Calculated properties

* IrCl2 + H → IrCl + HCl reaction with all species adsorbed on Ir(111): rev-vdW-DF2 length of the breaking Ir-Cl bond in the transition state 3.15 Å, chlorine-hydrogen distance in the activated complex (bond being formed) 1.32 Å, magnitude of the imaginary frequency at the transition state in the rigid-slab approximation 39 cm-1, net charge on the adsorbate at the saddle point (Bader partitioning) -0.09 e, ZPE correction to the forward barrier -0.02 eV
* the reaction IrCl(CO)3* + H* → Ir(CO)3* + HCl* on Si-terminated IrSi(011) (axes b < a < c): rev-vdW-DF2 (remark: the barrier may be too low, as DFT didn't follow the whole path; a much lower path may exist) length of the breaking Ir-Cl bond in the transition state 2.99 Å, chlorine-hydrogen distance in the activated complex (bond being formed) 1.53 Å, magnitude of the imaginary frequency at the transition state in the rigid-slab approximation 248 cm-1, net charge on the adsorbate at the saddle point (Bader partitioning) -0.42 e, ZPE correction to the forward barrier -0.10 eV
* the reaction IrCl(CO)3* + H* → Ir(CO)3* + HCl* on Al/Ir-terminated IrAl(110): rev-vdW-DF2 (remark: an earlier saddle may be higher) length of the breaking Ir-Cl bond in the transition state 4.31 Å, chlorine-hydrogen distance in the activated complex (bond being formed) 1.33 Å, magnitude of the imaginary frequency at the transition state in the rigid-slab approximation 24 cm-1, net charge on the adsorbate at the saddle point (Bader partitioning) -0.88 e, ZPE correction to the forward barrier -0.01 eV